First-principles data

DFT-PBEsol gives YScFe2CoIr (space group Cm, no. 8) (compare: mixture) a band gap calculated with the PBEsol functional of 0.00 eV.

r2SCAN+rVV10 gives LiGa(CO3)2·10H2O (space group P-1) an E_f of -1.2 eV/atom.